Calculated properties

[PBE+D3(BJ)] SbVS4 (P3m1), -1% biaxial strain in the (0001) plane: total magnetic moment per atom = 0.17 μB/atom
[DFT (r2SCAN)] bcc Fe (Im-3m), -1.5% biaxial strain in the (001) plane: total magnetic moment per atom = 2.60 μB/atom; vs observed: unstrained Fe (Im-3m): saturation moment per atom 2.221 μB (0 K)
[DFT-PBE] Gadox (Gd2O2S): total magnetic moment per atom = 2.80 μB/atom
[DFT (LDA)] VHf2Se6 (P-3m1): total magnetic moment per atom = 0.12 μB/atom
[DFT (r2SCAN)] MoPtSe2Te2, sheet, on the lattice of ZrPtSe2Te2: total magnetic moment per atom = 0.33 μB/atom
[PBE+U] Na3FeO3 (P2_1/c): total magnetic moment per atom = 0.00 μB/atom
[DFT-PBE] MoZrTaTe6, two-dimensional structure: total magnetic moment per atom = 0.03 μB/atom
[WC] LaCoO3 (Imma): total magnetic moment per atom = 0.24 μB/atom; vs observed: LaCoO3 (perovskite, pseudocubic): saturation moment per atom 0.7 μB (10 K, per Co, at 25 kOe in plane; epitaxial film, tensile-strained on SrTiO3/Si(100), SQUID magnetometry)
[DFT-PBE] YCo4B4 (P4_2/nmc): total magnetic moment per atom = 0.00 μB/atom
[r2SCAN+rVV10] RhCo2Ni (Pmm2): total magnetic moment per atom = 1.37 μB/atom
[LAK] Ca2HfRuO6 (C2/m), on the lattice of Sr2HfRuO6: total magnetic moment per atom = 0.20 μB/atom
[DFT (r2SCAN)] BaMn2As2 (I4/mmm) (remark: not the ground state): total magnetic moment per atom = 1.35 μB/atom
[PBE+D3(BJ)] VPtSSe3 (P3m1), +1.5% shear strain between [1-100] and [0001]: total magnetic moment per atom = 0.21 μB/atom
[rSCAN] CuF2, sheet, -1.2% biaxial strain in its plane: total magnetic moment per atom = 0.33 μB/atom
[WC] Fe3Rh (R-3m): total magnetic moment per atom = 2.06 μB/atom; vs observed: Fe0.75Rh0.25 (alloy): saturation moment per atom 2.39 μB (0 K)
[DFT-PBEsol] FeCo2Ni2 (I4/mmm): total magnetic moment per atom = 1.43 μB/atom